First-principles data

formula & symmetry & case & method & remark & direct multiphonon electron capture cross-section at 300 K, charge state 0 [cm²] & direct multiphonon electron capture cross-section at 150 K, charge state 0 [cm²] & direct multiphonon electron capture cross-section at 450 K, charge state 0 [cm²] & C$_{n}$ (300 K, direct multiphonon capture, defect charge q = 0 before capture) [cm³/s] & E$_{σ}$ for electron capture near 300 K, initial charge state q = 0 [eV] \\
\hline
4H-SiC & P63mc & B on C's site next to a vacancy of C, on the quasi-cubic site of C and the quasi-cubic site of C, net spin 1 μB at charge 0 and 0 μB at charge -1 & HSE06 + one-dimensional multiphonon theory & such values missed their lab check badly, and real capture can be far faster & 2.7e-17 & 2.3e-17 & 3.3e-17 & 5.3e-10 & 0.01 \\